{"compound": "H₂O₂* → 2 OH* on Rh(111) with 1.9 EtCp/nm² preadsorbed", "system": "in-plane cell area 1.57 nm²", "method": "harmonic transition-state theory on r²SCAN+rVV10//rev-vdW-DF2", "remark": "the same calculation in rev-vdW-DF2 missed its lab check on clean surfaces' barriers; any barrier to entering the layer is left out; the slab's lower magnetic state isn't used", "log10 of the reaction probability per collision from the gas (300 °C, if the layer doesn't block it)": 0.0}
{"compound": "MoO₂Cl₂* → MoOCl₂* + O* on Mo(321) precovered with 7.2 CH₃/nm²", "system": "in-plane cell area 1.11 nm²", "method": "harmonic transition-state theory on r²SCAN+rVV10//rev-vdW-DF2", "remark": "the same calculation in rev-vdW-DF2 missed its lab check on clean surfaces' barriers; the saddle has no imaginary mode on a rigid slab; the layer rearranges into a higher form than its reference, and a lower one may exist; the search may have missed a lower arrangement of the layer; may be too fast, as any rise to the separated fragments isn't counted", "log10 of the reaction probability per collision from the gas (300 °C, if the layer doesn't block it)": 0.0}
{"compound": "the reaction CH3CH(CH3)OH* → CH3CH(CH3)O* + H* on Ru(0001) precovered with 5.9 CH3 per nm²", "system": "1.02 nm² cell", "method": "harmonic transition-state theory on RPBE//rev-vdW-DF2", "remark": "any barrier to entering the layer is left out; may be too fast, as any rise to the separated fragments isn't counted", "log10 of the reaction probability per collision from the gas (300 °C, if the layer doesn't block it)": -12.4}